Q: What does LAK on r²SCAN geometries give for titanium-doped 3C-SiC (F-43m) with [Ti_Si] = 7.6×10²⁰ cm⁻³ (1.56% of that sublattice) (periodic array of neutral dopants, at the undoped r2SCAN lattice, no spin-orbit coupling) (remark: the same calculation in HSE06 missed its lab check)?
A: The calculated change in the band gap on doping (between the host-like band edges) is 0.035 eV.

Q: What does TASK on r²SCAN geometries give for lead-doped Si3Ge (P-4m2) with [Pb_Si] = 1.5×10²¹ cm⁻³ (4.17% of that sublattice) (ordered alloy, periodic array of neutral dopants, site beside 2 Si and 2 Ge, at the undoped r2SCAN lattice, site symmetry mm2, no spin-orbit coupling) (remark: the same calculation in HSE06 missed its lab check; another form is close in energy, and other methods may prefer it)?
A: The calculated change in the band gap on doping (between the host-like band edges) is -0.093 eV.

Task: estimate the HSE06 on r²SCAN geometries result for Zn2SnO4 (P4122) doped with 1.5×10^21 cm^-3 Mo on Sn sites (12.5% substitution) (periodic array of neutral dopants, at the undoped r2SCAN lattice, no spin-orbit coupling) (remark: not checked against measurements; other states lie between the host-like edges).
Answer: calculated change in the band gap on doping (between the host-like band edges) 0.163 eV and calculated gap between the doped cell's filled and empty bands (at the sampled k-points) 1.505 eV

Q: What does LAK on r²SCAN geometries give for F-43m SiGe containing 2.2×10²⁰ cm⁻³ of N_Ge defects (0.926% of Ge sites) (ordered alloy, periodic array of neutral dopants, at the undoped r2SCAN lattice, site symmetry 3m, no spin-orbit coupling) (remark: not checked against measurements; other states lie between the host-like edges)?
A: The calculated change in the band gap on doping (between the host-like band edges) is -0.004 eV.

Q: What does TASK on r²SCAN geometries give for cubic BN (F-43m) with S at 1.56% of the N positions and a dopant density of 1.3 × 10²¹ /cm³ (periodic array of neutral dopants, at the undoped r2SCAN lattice, no spin-orbit coupling) (remark: the same calculation in HSE06 missed its lab check)?
A: The calculated change in the band gap on doping (between the host-like band edges) is -0.179 eV.

Task: estimate the LAK on r²SCAN+rVV10 geometries result for HfS2 (P-3m1) with Re on 2.08% of the Hf sites (3.1×10²⁰ cm⁻³) (bulk layered crystal, periodic array of neutral dopants, at the undoped r2SCAN+rVV10 lattice, no spin-orbit coupling) (remark: not checked against measurements; other states lie between the host-like edges).
Answer: calculated change in the band gap on doping (between the host-like band edges) -0.017 eV

Task: estimate the HSE06 on r²SCAN geometries result for Si3Ge in the P-4m2 structure with 1.04% substitution of Si by P (dopant density 3.8×10²⁰ cm⁻³) (ordered alloy, periodic array of neutral dopants, site beside 4 Si, at the undoped r2SCAN lattice, site symmetry -42m, no spin-orbit coupling) (remark: this method missed its lab check; another form is close in energy, and other methods may prefer it).
Answer: calculated change in the band gap on doping (between the host-like band edges) -0.012 eV

Q: What does r2SCAN meta-GGA give for C-doped AlP (F-43m, 6.25% of P sites substituted, 1.5×10²¹ cm⁻³) (periodic array of neutral dopants, at the undoped r2SCAN lattice, no spin-orbit coupling) (remark: the same calculation in HSE06 missed its lab check)?
A: The calculated change in the band gap on doping (between the host-like band edges) is -0.025 eV.